Computed values

Al4CoNi2(001) surface (space group #12), film 12.4 angstroms in thickness by GGA-PBEsol => E_surf 2.49 J m-2
TiBiSe2 (space group P-6m2) by SevenNet-l3i5 (machine-learned potential) => polycrystalline shear modulus in the Voigt-Reuss-Hill approximation 20.26 GPa, isotropic Young's modulus in the Voigt–Reuss–Hill (VRH) scheme 54.58 GPa, elastic stiffness constant C11 92.46 GPa, elastic stiffness constant C12 50.78 GPa, elastic stiffness constant C13 7.02 GPa, elastic stiffness constant C33 237.9 GPa
ScRh6P4 (space group P-6) by r²SCAN => cell length a 6.950 Å, c-axis length 3.680 Å
Cu2NiPt (space group #139), Co at the Ni position (CoNi), substituted fraction x = 1/8 by HSE => density of states N(E) averaged over approximately E_F ± 0.4 eV 0.256 states/eV per atom, maximum local spin moment 2.631 μ_B
IrTi3(110) surface (space group #225), film 4.4 angstroms in thickness by r²SCAN+SOC => E_vac − E_F 4.14 eV
Ge3Sn5 (space group #42) by r²SCAN => volume 30.4 Å³/atom
Ga2LaY(110) surface (space group #123), film 10.2 angstroms in thickness by HSE => density of states N(E) averaged over approximately E_F ± 0.2 eV 0.491 states/eV per atom
HgAs2 (space group P-3m1), (10-11) surface, 8.4 Å film by HSE (remark: doubtful: it includes the strain energy of another functional's geometry) => E_surf 0.23 J m-2
STeTi (space group #166), nanosheet, 2 ML by HSE06+D3(BJ) => calculated band gap 0.00 eV
Cu2MnS4Si(100) surface (space group #121), film 7.9 angstroms in thickness by WC (remark: doubtful: it includes the strain energy of another functional's geometry) => E_surf 1.06 J m-2
TiIrGe (space group P-6m2) by DFT-LDA => density of states N(E) averaged over approximately E_F ± 0.4 eV 0.648 states/eV per atom
ScAg8 (space group I4/mmm), (110) surface, 12.2 Å film by GGA-PBEsol => density of states N(E) averaged over approximately E_F ± 0.2 eV 0.492 states/eV per atom
Hf2Se4TaTe2 (space group #156), neutral Se vacancy (VSe) (site 3 of 4), 36 atoms/cell by r²SCAN+D3(BJ) => mean outward relaxation of the nearest neighbours around the defect -0.018 Å, largest atomic shift in the host crystal 0.038 Å
MgPt4Pd4 (space group I4/mmm), (110) surface, 11.8 Å film by r²SCAN => E_surf 1.91 J m-2
AsGa4N2P(010) surface (space group #8), film 3.5 angstroms in thickness by r²SCAN => average nearest-neighbor distance ⟨d_NN⟩ 1.959 Å, film thickness (nucleus to nucleus) 3.019 Å, closest atom–atom distance 1.832 Å
Ag4Al3Ca2Zn (space group #115), Au at the Ag position (AuAg) (site 3 of 3), substituted fraction x = 1/16 by HSE => density of states N(E) averaged over approximately E_F ± 0.4 eV 0.437 states/eV per atom